Calculated properties

gas-phase dissociative ionization e⁻ + CH2FCH=CH2 → allyl + F⁺ + 2 e⁻, parent molecule: 3-fluoropropene, allyl: allyl radical / B2GP-PLYP-D3(BJ)//ωB97X-D3(BJ) (remark: this method's mean absolute error is over its lab check's limit) / thermochemical threshold energy at 0 K: 21.46 eV
dissociative electron attachment to gas-phase WO₂ yielding O⁻ and WO / ωB97M-V//ωB97X-D3(BJ) (remark: not checked against measurements; spin-contaminated; a ground state's spin is unsure) / thermochemical threshold energy at 0 K: 5.09 eV